First-principles data

Formula	Symmetry	Case	Theory	Remark	Net magnetic moment [μB per atom]
Ir-Co compound IrCo	P-3m1	-	PBEsol	-	0.82
Ta-Ru-Fe compound Ta<sub>2</sub>RuFe<sub>3</sub>	P6<sub>3</sub>/mmc	-	HSE12	-	1.55
CoNi4	I4/m	(001) surface, 3.5 Å film	PBEsol	-	0.92
Gd-Cu compound GdCu	-	(110) surface slab, roughly 12 Å in thickness, outermost Cu sites occupied by In	HSE06	-	3.82
Mn-Fe-Pt-Ni compound MnFe<sub>2</sub>PtNi<sub>2</sub>	P4mm	(110) surface plane, 7.4 Å slab	HSE06	not the ground state; doubtful: the cells may be in different spin or electronic states, so their differences needn't come from the stated change	2.08
IrCo2Al	P4/mmm	(110) surface, 9.2 Å film	MS-PBEl	-	0.93
BaSr2RhO5	Immm	(010) surface, 11.9 Å film	PBEsol	-	0.08
Fe-Al compound Fe<sub>5</sub>Al<sub>6</sub>	Immm	-	PBEsol	-	0.38
vanadium cadmium chloride V<sub>2</sub>CdCl<sub>6</sub>	C2/m	two-dimensional structure, 1-layer	HISS	not the ground state	0.67
LiCrGe2O6	C2/c	-	PBEsol+SOC	-	0.30
CeTeCl	-	(001) film, about 8 Å thick, with Se for the outermost Te	HSE06	-	0.33
cerium iridium germanide CeIr<sub>2</sub>Ge<sub>2</sub>	P4/nmm	(100) surface plane, 8.4 Å slab	r2SCAN	-	0.07
Fe-Co compound Fe<sub>4</sub>Co<sub>3</sub>	I4/mmm	(101) surface plane, 8.3 Å slab	PBEsol	-	2.31
Sc-Co-Ni compound Sc<sub>4</sub>CoNi<sub>3</sub>	P4/mmm	-	PBEsol	-	0.04
vanadium tin sulfide VSnS<sub>4</sub>	P2/c	two-dimensional structure, 1-layer	rVV10	-	0.17
Pt-Ni compound PtNi<sub>2</sub>	-	(001) surface slab, roughly 11 Å in thickness, outermost Ni sites occupied by Co	HSE06	doubtful: the cells may be in different spin or electronic states, so their differences needn't come from the stated change	0.96